compound & space group & system & method & remark & result \\
\hline
monoclinic AlAsGa3P3 & Pm & - & PBEsol & without LO-TO splitting & highest zone-center phonon frequency 435 cm-1 \\
tetragonal Ag2Lu2O5Se2Sr3 & I4/mmm & - & r2SCAN & - & volume 18 Å³/atom \\
In3GaTeS3 & Pm & +1.5% biaxial strain in the (001) plane & r2SCAN+D3(BJ) & - & calculated band gap 1.4 eV \\
Cd2Zn2Se3Te & Pm & +4.5% shear strain between [001] and [010] & HSE06 & - & mean distance to the nearest neighbour 2.536 Å; shortest distance from Zn to its first shell of neighbours 2.466 Å; longest distance from Zn to its first shell of neighbours 2.689 Å \\
trigonal AsGa3N2 & P3m1 & (10-10) in-plane biaxial strain of -1% & PBEsol+D3(BJ) & - & density of states within about 0.4 eV of the Fermi level 0.097 states/eV per atom \\
ScAgTe2 & P-421m & - & PET-OMat-S (machine-learned potential) & - & mean lattice thermal conductivity at 300 K 1.050 W/(m K); lattice thermal conductivity across the c axis at 300 K 1.101 W/(m K); lattice thermal conductivity along the c axis at 300 K 0.948 W/(m K); mean lattice thermal conductivity at 300 K with a single isotope of each element 1.052 W/(m K) \\
monoclinic Ca2LaBiO6 (calcium lanthanum bismuth oxide) & C2/m & - & PBEsol & - & bulk modulus 121 GPa \\
trigonal BaLaPd2P2 (barium lanthanum palladium phosphide) & P-3m1 & - & HSE06 & - & formation energy -1.3 eV/atom \\